diplatinum silicide [I4/mmm], freestanding [110]-oriented nanowire, 0.8 nm in diameter,, 18 atoms per unit cell, composition Pt12Si6, T = 300 K, transport along the wire axis by RPBE on rescaled r2SCAN geometries (remark: not checked against measurements; very sensitive to the Fermi level) → ballistic conductance 1.18 G₀, ballistic conductance per cross-sectional area 0.179 ×10¹⁵ S/m², ratio to the bulk's ballistic conductance per area 0.335, ratio to the bulk's conductivity (at the same constant relaxation time) 0.0829
tantalum(III) nitride [Fm-3m], freestanding [111]-oriented nanowire, 0.42 nm in diameter,, 10 atoms per unit cell, composition Ta5N5, T = 300 K, transport along the wire axis by RPBE on rescaled r2SCAN geometries (remark: not checked against measurements; gapped, so only thermal carriers conduct and the value is very unsure) → ballistic conductance 0.0002 G₀, ballistic conductance per cross-sectional area 0.0001 ×10¹⁵ S/m², ratio to the bulk's ballistic conductance per area 0.0001, ratio to the bulk's conductivity (at the same constant relaxation time) 0.000
Ta2N [P-3m1], free-standing 0.47 nm diameter [2-1-10] nanowire, 4 atoms per repeat, as Ta2N2, 300 K, current along the wire by RPBE on rescaled r2SCAN geometries (remark: not checked against measurements; gapped, so only thermal carriers conduct and the value is very unsure) → ballistic conductance 0.651 G₀, ballistic conductance per cross-sectional area 0.285 ×10¹⁵ S/m², ratio to the bulk's ballistic conductance per area 0.420, ratio to the bulk's conductivity (at the same constant relaxation time) 0.152, share of the ballistic conductance in the better-conducting spin channel 50 %
tantalum(IV) carbide [Fm-3m], freestanding [100]-oriented nanowire, 0.76 nm in diameter,, 18 atoms per unit cell, composition Ta9C9, T = 300 K, transport along the wire axis by RPBE on rescaled r2SCAN geometries (remark: not checked against measurements) → ballistic conductance 5.03 G₀, ballistic conductance per cross-sectional area 0.857 ×10¹⁵ S/m², ratio to the bulk's ballistic conductance per area 0.922, ratio to the bulk's conductivity (at the same constant relaxation time) 0.754
Pt2Al3 [P-3m1], freestanding [0001]-oriented nanowire, 1.25 nm in diameter,, 40 atoms per unit cell, composition Al24Pt16, T = 300 K, transport along the wire axis by RPBE on rescaled r2SCAN geometries (remark: not checked against measurements) → ballistic conductance 7.11 G₀, ballistic conductance per cross-sectional area 0.437 ×10¹⁵ S/m², ratio to the bulk's ballistic conductance per area 1.36, ratio to the bulk's conductivity (at the same constant relaxation time) 0.670
iridium monosilicide [Pnma], freestanding [001]-oriented nanowire, 0.86 nm in diameter,, 26 atoms per unit cell, composition Ir13Si13, T = 300 K, transport along the wire axis by PBEsol + non-self-consistent spin-orbit coupling on rescaled r2SCAN geometries (remark: not checked against measurements) → ballistic conductance (Fermi level shifted by -0.2 eV) 2.01 G₀, ballistic conductance (Fermi level shifted by -0.1 eV) 1.78 G₀, ballistic conductance (Fermi level shifted by +0.1 eV) 2.48 G₀, ballistic conductance (Fermi level shifted by +0.2 eV) 1.75 G₀
nickel [Fm-3m], freestanding [110]-oriented nanowire, 0.99 nm in diameter,, 18 atoms per unit cell, T = 300 K, transport along the wire axis by GGA-PBEsol (remark: not checked against measurements) → ballistic conductance (Fermi level shifted by -0.2 eV) 15.1 G₀, ballistic conductance (Fermi level shifted by -0.1 eV) 15.2 G₀, ballistic conductance (Fermi level shifted by +0.1 eV) 15.1 G₀, ballistic conductance (Fermi level shifted by +0.2 eV) 15.0 G₀
gold dialuminide [Fm-3m], freestanding [100]-oriented nanowire, 0.48 nm in diameter,, 6 atoms per unit cell, composition Al4Au2, T = 300 K, transport along the wire axis by PBEsol on rescaled r2SCAN geometries (remark: not checked against measurements) → ballistic conductance 2.64 G₀, ballistic conductance per cross-sectional area 1.14 ×10¹⁵ S/m², ratio to the bulk's ballistic conductance per area 1.53, ratio to the bulk's conductivity (at the same constant relaxation time) 1.01
ruthenium monosilicide [Pm-3m], freestanding [111]-oriented nanowire, 0.87 nm in diameter,, 24 atoms per unit cell, composition Ru12Si12, T = 300 K, transport along the wire axis by RPBE on rescaled r2SCAN geometries (remark: not checked against measurements) → ballistic conductance (Fermi level shifted by -0.2 eV) 5.21 G₀, ballistic conductance (Fermi level shifted by -0.1 eV) 6.67 G₀, ballistic conductance (Fermi level shifted by +0.1 eV) 6.53 G₀, ballistic conductance (Fermi level shifted by +0.2 eV) 6.29 G₀
ditantalum silicide [I4/mcm], freestanding [001]-oriented nanowire, 0.85 nm in diameter,, 18 atoms per unit cell, composition Ta12Si6, T = 300 K, transport along the wire axis by RPBE on rescaled r2SCAN geometries (remark: not checked against measurements; functionals differ widely on its moments) → ballistic conductance (Fermi level shifted by -0.2 eV) 3.09 G₀, ballistic conductance (Fermi level shifted by -0.1 eV) 2.73 G₀, ballistic conductance (Fermi level shifted by +0.1 eV) 2.41 G₀, ballistic conductance (Fermi level shifted by +0.2 eV) 2.62 G₀
Al3Ir [P63/mmc], freestanding [2-1-10]-oriented nanowire, 0.6 nm in diameter,, 8 atoms per unit cell, composition Al6Ir2, T = 300 K, transport along the wire axis by PBEsol on rescaled r2SCAN geometries (remark: not checked against measurements) → ballistic conductance (Fermi level shifted by -0.2 eV) 3.11 G₀, ballistic conductance (Fermi level shifted by -0.1 eV) 3.04 G₀, ballistic conductance (Fermi level shifted by +0.1 eV) 3.00 G₀, ballistic conductance (Fermi level shifted by +0.2 eV) 3.01 G₀
elemental tantalum [Im-3m], freestanding [100]-oriented nanowire, 2.04 nm in diameter,, 60 atoms per unit cell, T = 300 K, transport along the wire axis by r²SCAN (remark: not checked against measurements) → ballistic conductance 55.2 G₀, ballistic conductance per cross-sectional area 1.30 ×10¹⁵ S/m², ratio to the bulk's ballistic conductance per area 0.740, ratio to the bulk's conductivity (at the same constant relaxation time) 0.572